{"compound": "TeI₃Cl", "space_group": "Pmn2₁", "method": "r²SCAN+rVV10", "calculated band gap [eV]": 1.29}